Q: What does ωB97M-V/SMD//B3LYP-D4 give for the second transition state in the aqueous cleavage of the In-N bond of In(NH2)2(NH3)-NHIn(NH2)2(NH3) (a cluster model of InN) by HF (3 further explicit waters, etchant at 1 mol/L, a path on which the metal first binds the new group; at this point: In-N breaks)?
A: The Wiberg index of the scissile In–N bond to the leaving group is 0.10, the q_IAO(central In) is 1.50 e and the IAO-derived partial atomic charge on the N being displaced is -1.06 e.